Calculations on tetragonal Ga2ZrMg (P4/mmm) with r2SCAN meta-GGA (remark: the crystal is unstable) yield an energy given off on taking up solid Mg of 0.13 eV per Mg atom.